Crystal  Symmetry  Case  Functional  Remark  Result
Ca1 Rb2 S2 Se2 Zn2  Cm, no. 8  -  PBEsol  doubtful  mh* (harmonic average over directions) 0.795 mₑ
As2 La2 Pt1  P6_3/mmc, no. 194  -  PBEsol  without LO-TO splitting  maximum zone-center phonon frequency (no LO-TO splitting) 203 cm-1
AgBC4N4  P-43m  Te substituting for B, 1 in 4  PBEsol  -  total magnetization of the cell 1 μ_B; largest local magnetic moment (spin contribution) 0.190 μ_B
Li1 O8 Sb3  P2_1/c, no. 14  O_i⁰, periodic cell with 48 atoms  r²SCAN  -  maximum host-atom displacement 0.727 angstrom
ScBiFe2O6  R3  -  SevenNet-l3i5 (machine-learned potential)  -  bulk modulus K 137 GPa
Cd1 Te5 Zn4  Cm, no. 8  Te_i⁰, periodic cell with 30 atoms  HSE06  -  calculated largest energy gap near the Fermi level 1.700 eV; calculated HOMO-LUMO gap 1.700 eV
Cd3 Te5 Zn2  Cm, no. 8  -  GAM  -  average volume per atom 35.6 Å3/atom
CoNi2Al4  R-3m  (0001) surface, 6.5 Å film  r²SCAN  -  DOS near EF (about ±0.2 eV) 0.281 states/eV per atom